Computed values

HISS run on Ti2GaN (space group R3m), (11-20) surface, 4.4 Å film finished: work function = 3.53 eV
r²SCAN run on Pt2Ni3Al5 (space group P2/m), (110) surface, 10.9 Å film finished: work function = 4.55 eV
r2SCAN+rVV10 run on VZr₂Te₆ (space group C2/m), 2D sheet, 2 layers finished: work function = 5.36 eV
vdW-DF2 run on Al₃PtRu₄Ti₂ (space group R3m), (112̄0) face, 4.3 Å film finished: work function = 4.91 eV
HISS+SOC run on ZnAuLaCa (space group F4̄3m), (1 1 0) face, 10.3 Å film finished: work function = 3.00 eV
optPBE-vdW run on Ca3RhIn3Ge2, (10-10) film, about 13 Å thick (on the ordered crystal's own axes), with Ba for the outermost Ca finished: work function = 2.57 eV
PBEsol+SOC run on PuSb₂ (space group Cmce), (1 1 0) face, 8.6 Å film finished: work function = 3.71 eV
r²SCAN run on Cu₇Ag (space group I4/mmm), (1 0 0) face, 7.3 Å film finished: work function = 4.45 eV
SG4 run on PdY₅Te₄, (110)-oriented film, about 13 Å thick (on the ordered crystal's own axes) finished: work function = 3.27 eV
HSE12 run on LiNbO3-type ReLiO₃, (112̄0) face, 10.1 Å film finished: work function = 5.09 eV
PBEsol run on Ga₂Au₂Ba (space group I4/mmm), (1 0 0) face, 9.1 Å film finished: work function = 3.62 eV
rVV10 run on MgZrPd2 (space group Fm-3m), (110) surface, 6.9 Å film finished: work function = 4.17 eV
HSE06 run on PtLu₂ (space group Pnma), (0 1 0) face, 9.2 Å film finished: work function = 3.17 eV
r²SCAN run on CuFe₂Zr₃ (space group P4/mmm), (1 1 0) face, 8.8 Å film finished: work function = 3.98 eV
r²SCAN run on Pt₂Si₃ (space group P6₃/mmc), (101̄0) face, 10.1 Å film finished: work function = 4.97 eV
WC run on Ta2W, (110) film, about 9 Å thick ({611} on the underlying cubic axes) finished: work function = 3.91 eV
r²SCAN run on CaRuCoAs2 (space group I-4m2), (100) surface, 5.9 Å film (remark: doubtful: the cell's symmetry or starting geometry may have kept it from a lower structure) finished: work function = 3.97 eV
r²SCAN run on Zn₂ZrSc (space group Fm3̄m), (1 1 0) face, 9.3 Å film finished: work function = 3.96 eV
HISS run on In₃Ir₂ (space group P3̄m1), (0001) face, 16.5 Å film finished: work function = 4.35 eV
HSE06 run on Co2Pd6Ni (space group Fmmm), (100) surface, 7.6 Å film finished: work function = 4.69 eV
HSE06 run on PtZr₂Si₂ (space group P4/mbm), (1 0 0) face, 9.5 Å film finished: work function = 3.51 eV
HSE06 run on Fe8Al2Si (space group C2/m), (100) surface, 15.0 Å film (remark: doubtful) finished: work function = 3.95 eV
r2SCAN+SOC run on TaAu5 (space group C2/m), (100) surface, 17.9 Å film finished: work function = 4.51 eV
r²SCAN run on Al₂CuNiLa (space group P4/nmm), (1 0 0) face, 4.2 Å film finished: work function = 2.85 eV